Computed values

formula & case & theory & remark & valence band maximum below the vacuum level [eV] \\
\hline
Sn3Se4S2 & isolated sheet, +2% uniaxial strain in its plane, at right angles to a shortest lattice vector & PBE & - & 6.28 \\
ordered Sn0.75Ge0.25Se & isolated sheet & PBE+SOC & doubtful & 4.32 \\